Simulation summary

r²SCAN run on Y2Cu2Ga3 in C2/m finished: Y 4d contribution to N(EF) in states per eV per Y atom = 0.63, Cu 3d contribution to N(EF) in states per eV per Cu atom = 0.10, Ga 4s contribution to N(EF) in states per eV per Ga atom = 0.024, Ga 4p contribution to N(EF) in states per eV per Ga atom = 0.32
r²SCAN run on Mg4In5 in I4/mmm finished: In 5s contribution to N(EF) in states per eV per In atom = 0.097, In 5p contribution to N(EF) in states per eV per In atom = 0.30
r²SCAN run on MgMn3Pd6 in P-1 finished: Mn 3d contribution to N(EF) in states per eV per Mn atom = 0.20, Pd 4d contribution to N(EF) in states per eV per Pd atom = 0.19
r²SCAN run on RaMg3Pb2 in C2/m finished: Ra 6d contribution to N(EF) in states per eV per Ra atom = 0.22, Pb 6s contribution to N(EF) in states per eV per Pb atom = 0.026, Pb 6p contribution to N(EF) in states per eV per Pb atom = 0.32